compound	symmetry	system	functional	remark	surface energy [J/m²]
LiNaSe2Zn(010)	C2/m	film thickness 6.1 Å	AM05	doubtful: it includes the strain energy of another functional's geometry	0.54
AuPSr(100)	I4_1md	film thickness 6.4 Å	DFT (PBEsol)	-	0.99
CoPd(11-20)	P-6m2	film thickness 4.0 Å	HSE12s	doubtful: it includes the strain energy of another functional's geometry	1.33
AuCa2Pt(010)	P2_1/m	film thickness 8.8 Å	SCAN+rVV10	doubtful: it includes the strain energy of another functional's geometry	1.05
Sr2SbSnP	P21/m	(010) surface, 17.6 Å film	PET-OMat-S (machine-learned potential)	-	0.51
cubic RuSe2(001)	-	film thickness 12.0 Å	DFT (PBEsol)	-	1.19
YSc2Hf3N6	C2/m	(010) surface, 9.6 Å film	HSE06 hybrid DFT	doubtful: it includes the strain energy of another functional's geometry	3.22
AlCTi2(11-20)	R3m	film thickness 6.1 Å	HSE06 hybrid DFT	doubtful: it includes the strain energy of another functional's geometry	2.60
Ag9Cu(110)	Pmmm	film thickness 6.9 Å	HSE12s	doubtful: it includes the strain energy of another functional's geometry	0.74
GaNi2Ti(110)	P4/mmm	film thickness 6.4 Å	r2SCAN meta-GGA	-	1.41
AuPt3(110)	Pmmm	film thickness 4.6 Å	DFT (PBEsol)	-	1.67
AsBiCa2(110)	P4/mmm	film thickness 7.5 Å	HSEsol	doubtful: it includes the strain energy of another functional's geometry	0.54
IrMg6Pd2(0001)	P-3m1	film thickness 8.5 Å	SevenNet-l3i5 (machine-learned potential)	-	0.72
Br2Cl2Cs2Pb(100)	I4/mmm	film thickness 8.4 Å	HISS+SOC	doubtful: it includes the strain energy of another functional's geometry	0.12
FeN2(010)	Pnnm	film thickness 9.1 Å	TM	doubtful: it includes the strain energy of another functional's geometry	1.86
GeHfNb2(001)	Cmcm	film thickness 4.1 Å	PET-OMat-S (machine-learned potential)	-	2.03
Mg3Au2Zn	P4/mmm	(110) surface, 11.7 Å film	r2SCAN meta-GGA	-	0.86
Sr2La4Sn3O2	I4/mmm	(101) surface, 14.5 Å film	r2SCAN meta-GGA	-	0.77
Co6Sn6Ti(10-11)	P6/mmm	film thickness 12.0 Å	DFT (PBEsol)	-	1.40
Mo5V4(100)	I4/mmm	film thickness 9.1 Å	r2SCAN+SOC	-	3.51
Mo3Nb2(110)	P4/mmm	film thickness 6.7 Å	PET-OMAD-S (machine-learned potential)	-	2.80
CoMoRu4(11-20)	P-6m2	film thickness 4.0 Å	r2SCAN+rVV10	doubtful: it includes the strain energy of another functional's geometry	3.25
L12 TiCo3	Pm-3m	(311) surface, 4.3 Å film	PET-OMat-S (machine-learned potential)	-	2.52
ClMnO3Sr2(100)	P4/nmm	film thickness 7.7 Å	r2SCAN meta-GGA	-	0.82
MgSeO4	I-4	(100) surface, 10.8 Å film	vdW-DF3-opt1	doubtful: it includes the strain energy of another functional's geometry	0.42
MoSiTa(100)	Pnma	film thickness 10.2 Å	r2SCAN meta-GGA	-	3.14
GaGeNb4(101)	P4/mcc	film thickness 6.0 Å	optB88-vdW	doubtful: it includes the strain energy of another functional's geometry	2.12
CrV7(100)	I4/mmm	film thickness 10.4 Å	r2SCAN+rVV10	-	3.02
In2BP3	I-4m2	(100) surface, 5.6 Å film	MACE-MPA-0 (machine-learned potential)	-	0.45
CoNiTiZn(100)	I-4m2	film thickness 3.8 Å	HSE06 hybrid DFT	doubtful: it includes the strain energy of another functional's geometry	2.21
SnTe5(100)	P2/m	film thickness 5.5 Å	r2SCAN+D3(BJ)-ATM	-	0.29
BiLa2Te(110)	I4_1/amd	film thickness 9.2 Å	DFT (PBEsol)	-	0.89